hexagonal indium nitride, W incorporated on the In sublattice (W_{In}), net charge +3 e; DFT-r2SCAN; distance of the tungsten atom from its nominal lattice position: 0.00 Å